First-principles data

- KZn4P3 (R-3m), n-type carriers: r2SCAN with spin–orbit coupling (remark: The undoped crystal's own electrons and holes change the coefficient by 10 μV/K or more up to 10¹⁸ per cm³ at 600 K and up to 10¹⁹ at 900 K, and the second set's often at heavier doping and lower temperature too. Those values hang on the gap, and on giving electrons and holes the same relaxation time. r2SCAN usually makes a gap too narrow. HSE06 gives these bands a gap of 1.17 eV) thermopower at 300 K for a doping level of 1e+18 cm⁻³ -594 μV/K, thermopower at 300 K for a doping level of 1e+19 cm⁻³ -396 μV/K, thermopower at 300 K for a doping level of 1e+20 cm⁻³ -203 μV/K, thermopower at 300 K for a doping level of 1e+21 cm⁻³ -38 μV/K
- Cu2ZnGeTe2S2 (C2): r2SCAN with spin–orbit coupling (remark: The undoped crystal's own electrons and holes change the coefficient by 10 μV/K or more up to 10¹⁹ per cm³ at 600 K and up to 10²⁰ at 900 K, and the second set's often at heavier doping and lower temperature too. Those values, of which some even have their sign reversed, hang on the gap, and on giving electrons and holes the same relaxation time. r2SCAN usually makes a gap too narrow. HSE06 gives these bands a gap of 0.93 eV) thermopower S (undoped, T = 300 K) -376 μV/K, thermopower S (undoped, T = 600 K) -182 μV/K, thermopower S (undoped, T = 900 K) -114 μV/K